First-principles data

Q: What does r2SCAN + T-matrix and Boltzmann transport give for a vanadium substitutional on Ga in β-Ga2O3 (No. 12) (octahedrally coordinated Ga site, q = +2, defect density 1e20 cm⁻³, without phonon-carrier scattering, orientation-averaged) (remark: this method missed its lab check on dopants that give free carriers; the defect's scattering is probably a little low; the change in the bonds probably reaches beyond the atoms calculated)?
A: The lattice thermal conductivity at 300 K with a boundary scattering length of 20 nm is 5.26 W/(m·K), the lattice thermal conductivity at 300 K with a boundary scattering length of 100 nm is 8.18 W/(m·K) and the lattice thermal conductivity at 300 K with a boundary scattering length of 1000 nm is 12.2 W/(m·K).

Task: estimate the PBEsol (partly with r2SCAN force constants) + T-matrix and Boltzmann transport result for a K substitutional on C in 4H-SiC (4H structure, defect on C_h with net charge +1 and 2 unpaired electrons, carrier scattering not included, 1e20 defects per cm³) (remark: the same calculation in r2SCAN missed its lab check on dopants that give free carriers; the defect's scattering is probably a little low; leaves out scattering by the defect's spin or reorientation; from a small supercell, whose images affect the defect strongly; sensitive to a small gap between the defect's levels).
Answer: lattice thermal conductivity perpendicular to the c axis at 300 K 148 W/(m·K) and lattice thermal conductivity along the c axis at 300 K 132 W/(m·K)

Task: estimate the PBEsol (partly with r2SCAN force constants) + T-matrix and Boltzmann transport result for Pt on Ga's site in ZnInGaO4 (R3m) (ordered model, charge -1, Pt relaxed off the site, no free-carrier scattering, averaged over directions) (remark: the same calculation in r2SCAN missed its lab check on dopants that give free carriers; the defect's scattering is probably a little low; the real, disordered material conducts heat much less well).
Answer: phonon thermal conductivity at 300 K and a defect density of 1 × 10¹⁷ cm⁻³ 22.7 W/(m·K), κ_L at 300 K with 1 × 10¹⁸ defects/cm³ 22.6 W/(m·K), lattice thermal conductivity at 300 K for a defect concentration of 1 × 10¹⁹ cm⁻³ 21.4 W/(m·K), phonon thermal conductivity at 300 K and a defect density of 1 × 10²⁰ cm⁻³ 16.0 W/(m·K) and phonon heat conductivity for 1 × 10²¹ defects per cubic centimeter at 300 K 8.22 W/(m·K)